Simulation summary

Formula	Symmetry	Case	Theory	Remark	Result
β-nickel diphosphate (010) surface	-	Ni-terminated, with 2 O beneath, from the bulk band edges	r2SCAN+U	-	ionization potential (IP) 7.20 eV
GdNiP	P63/mmc	(0001) surface, ending in NiP over Gd	r2SCAN	-	vacuum work function 5.10 eV
yttrium ruthenate pyrochlore (311) surface	-	O-terminated, with 0.5 O (out of 2 O), Y2Ru (out of Y3Ru) and 2 O beneath, from the bulk band edges	r2SCAN	-	ionization potential (IP) 5.02 eV
SrPtCuSb2	P4/nmm, #129	random alloy	r2SCAN	The cell didn't keep the structure that is given, since the atoms of one kind of site moved 0.24 Å together, so its values are those of a distorted form	formation energy from the elements -0.67 eV/atom
La3Nb8O24 (100) surface	C2/m, #12	O-terminated, with O and Nb2O2 beneath and, on the other side, terminated by 2 O, with Nb2O2 beneath	r2SCAN	-	average surface energy 1.11 J/m²; mean direction-averaged surface stress (tensile positive) 0.7 N/m
LiBa2ReN4	P21/m	N vacancy, site 2e at 0.37 0.25 0.03, in the growth that favours it most	r2SCAN with HSE06 band edges	further charges may be stable	E_f(q = +1, EF = E_VBM) -1.99 eV
Ge3O4	P42/mbc, #135	carbon substituting for oxygen, Wyckoff site 8h, x = 0.1, y = 0.62, z = 0	DD-RSH-CAM	further charges may be stable	(1-/0) acceptor level above the valence band 1.35 eV; (1-/0) acceptor level below the conduction band 2.52 eV; (2-/1-) double acceptor level above the valence band 1.86 eV; (2-/1-) double acceptor level below the conduction band 2.01 eV
NiAs-type MnSb	P63/mmc	(10-12) surface, ending in Sb over 2 Mn	r2SCAN	-	directionally averaged tensile surface stress 1.1 N/m
BaSrSnSe4	Ama2	(110) surface, ending in Se over Se and Se, from the bulk band edges	HSE06	-	ionization potential (IP) 6.53 eV
WMo2O6 (100) surface	P42/mnm, #136	O-terminated, with 2 O beneath	r2SCAN+U	-	offset of occupied surface levels above the VB edge 0.49 eV; directionally averaged tensile surface stress 0.0 N/m
Nb2Te3O11 (011) surface	P21212, #18	terminated by O (out of TeO2), with O, O, Te, O, TeO (out of TeO2) and O beneath, from the bulk band edges	r2SCAN	-	ionization potential (IP) 7.38 eV
tetragonal scheelite bismuth orthovanadate	-	native oxygen interstitial	r2SCAN with HSE06 band edges	-	(0/2+) transition level above the valence band 0.77 eV; (0/2+) transition level below the conduction band 2.52 eV; (2-/0) transition level above the valence band 1.58 eV; (2-/0) transition level below the conduction band 1.71 eV
SrLaRh4 (100) surface	F-43m, #216	terminated by a half layer of La, with 2 Rh beneath	r2SCAN	-	surface energy per unit area 1.45 J/m²
Ba3Zn6Si4TeO20 (100) surface	C2/m, #12	terminated by 2 O, with O beneath and, on the other side, terminated by 3 O, with BaZn2Te beneath	r2SCAN	-	average surface energy 1.05 J/m²; offset of occupied surface levels above the VB edge 0.98 eV; mean direction-averaged surface stress (tensile positive) -0.1 N/m
CuAlGeS4 (001) surface	I-4, #82	terminated by 2 S, with CuAl beneath, from the bulk band edges	r2SCAN	-	EA 4.02 eV
Be2SnGeP4	I-4, #82	aluminum substituting for beryllium, Wyckoff position 2c at (0, 0.5, 0.25), growth conditions giving the defect its lowest formation energy	r2SCAN with HSE06 band edges	further charges may be stable	E_f(q = +1, EF = E_VBM) -0.52 eV; E_f(q = 0, EF = E_VBM) 1.07 eV
Ti2Ir2BiAs	Pm, #6	oxygen substituting for arsenic, 1b site (0.12, 0.5, 0.88)	r2SCAN with HSE06 band edges	further charges may be stable	(1-/0) acceptor level above the valence band 0.17 eV; (1-/0) acceptor level below the conduction band 1.07 eV; (2-/1-) double acceptor level above the valence band 0.82 eV; (2-/1-) double acceptor level below the conduction band 0.42 eV; (3-/2-) triple acceptor level above the valence band 0.85 eV; (3-/2-) triple acceptor level below the conduction band 0.40 eV
sodium indium double tungstate (100) surface	P2/c, #13	terminated by a half layer of Na, with O beneath	r2SCAN	-	directionally averaged tensile surface stress -0.8 N/m
ordered Mg0.5Zn0.5Te	I-42d, #122	lithium substituting for magnesium, at the chemical potential limit most favorable to the defect	r2SCAN+rVV10 with HSE06 band edges	-	E_f(q = +1, EF = E_VBM) 1.30 eV; E_f(q = 0, EF = E_VBM) 1.22 eV; E_f(q = -1, EF = E_VBM) 1.32 eV
InSnTe	R-3m, #166	-	r2SCAN+rVV10	-	exfoliation energy (E_exf) 14.9 meV/Å^2; E_exfol/atom 43 meV/atom; exfoliation energy from a more stable stacking 15.4 meV/Å^2; ionisation energy of the monolayer 4.88 eV
Th2O(PO4)2	Cmce	interstitial Th, in the growth that favours it most	r2SCAN with HSE06 band edges	-	ΔHf (EF = E_VBM + Eg/2) 3.23 eV
ZnGa3ON3	P1, #1	gallium vacancy defect, 1a site (0.5, 0.0, 0.51), in equilibrium with the host's decomposition products	r2SCAN with HSE06 band edges	further charges may be stable	ΔHf (EF = E_VBM + Eg/2) 6.09 eV
YSc4O (010) surface	Cmcm, #63	Y-terminated, with Sc beneath	r2SCAN	-	vacuum work function 3.07 eV
Y2Mg17 (01-12) surface	R-3m, #166	terminated by Mg (out of 3 Mg), with 3 Mg and 3 Mg beneath	r2SCAN	-	vacuum work function 3.72 eV